First-principles data

BaCl10Eu2Sr2 (I4/mmm) by r2SCAN+rVV10 -> average volume of barium atoms by Bader partitioning 25.6 Å^3, average volume of strontium atoms by Bader partitioning 18.7 Å^3, average volume of europium atoms by Bader partitioning 20.5 Å^3, average volume of chlorine atoms by Bader partitioning 31.4 Å^3
C9H6O3W (P21/m) by r2SCAN+rVV10 -> average volume of tungsten atoms by Bader partitioning 15.1 Å^3, average volume of hydrogen atoms by Bader partitioning 5.8 Å^3, average volume of carbon atoms by Bader partitioning 10.9 Å^3, average volume of oxygen atoms by Bader partitioning 18.9 Å^3
I6MnRb2 (Fm-3m) by r2SCAN+U+rVV10 -> average volume of rubidium atoms by Bader partitioning 29.9 Å^3, average volume of manganese atoms by Bader partitioning 11.9 Å^3, average volume of iodine atoms by Bader partitioning 46.3 Å^3
Ba2Cu3NiSi2 (P3m1) by r²SCAN -> average volume of barium atoms by Bader partitioning 29.0 Å^3, average volume of nickel atoms by Bader partitioning 16.6 Å^3, average volume of copper atoms by Bader partitioning 16.3 Å^3, average volume of silicon atoms by Bader partitioning 21.5 Å^3
O24Rb4Te3V6 (R-3c) by r²SCAN -> average volume of rubidium atoms by Bader partitioning 26.8 Å^3, average volume of vanadium atoms by Bader partitioning 7.7 Å^3, average volume of tellurium atoms by Bader partitioning 13.3 Å^3, average volume of oxygen atoms by Bader partitioning 17.1 Å^3
GdO8SmV2 (I-4m2) by r²SCAN -> average volume of samarium atoms by Bader partitioning 14.7 Å^3, average volume of gadolinium atoms by Bader partitioning 14.0 Å^3, average volume of vanadium atoms by Bader partitioning 7.5 Å^3, average volume of oxygen atoms by Bader partitioning 15.4 Å^3
GaIrSc4Zn2 (R-3m) by r²SCAN -> average volume of scandium atoms by Bader partitioning 11.3 Å^3, average volume of iridium atoms by Bader partitioning 30.4 Å^3, average volume of zinc atoms by Bader partitioning 20.7 Å^3, average volume of gallium atoms by Bader partitioning 26.1 Å^3
Pt2TiZn (Pmmn) by r²SCAN -> average volume of titanium atoms by Bader partitioning 9.1 Å^3, average volume of platinum atoms by Bader partitioning 19.4 Å^3, average volume of zinc atoms by Bader partitioning 11.0 Å^3
CaV2O6 (Pmn21) by r²SCAN -> average volume of calcium atoms by Bader partitioning 12.1 Å^3, average volume of vanadium atoms by Bader partitioning 7.3 Å^3, average volume of oxygen atoms by Bader partitioning 15.5 Å^3
Ga8LaNi4 (I4/mmm) by r²SCAN -> average volume of lanthanum atoms by Bader partitioning 19.9 Å^3, average volume of nickel atoms by Bader partitioning 13.2 Å^3, average volume of gallium atoms by Bader partitioning 14.8 Å^3
AgBa2O6Pu (I4/m) by r2SCAN+U -> average volume of silver atoms by Bader partitioning 16.2 Å^3, average volume of barium atoms by Bader partitioning 23.8 Å^3, average volume of plutonium atoms by Bader partitioning 12.8 Å^3, average volume of oxygen atoms by Bader partitioning 13.8 Å^3
Cd2O6Rb3Sb (C2/m) by r²SCAN -> average volume of rubidium atoms by Bader partitioning 21.6 Å^3, average volume of cadmium atoms by Bader partitioning 15.3 Å^3, average volume of antimony atoms by Bader partitioning 9.6 Å^3, average volume of oxygen atoms by Bader partitioning 14.0 Å^3